Simulation summary

Sr3Ca2Al5Sn in No. 187 by r²SCAN => heat of formation -0.39 eV per atom